Computed values

compound, symmetry, case, functional, remark, result
SnSi4C5, P3m1, "B substituting for C (site 1 of 5), 5% B", DFT (PBEsol), doubtful, net spin moment of the cell 0.233 μB; largest spin moment on one atom 0.028 μB
AlGa7P2As6, #8, -, PET-OMAD-S (machine-learned potential), -, bulk modulus 67 GPa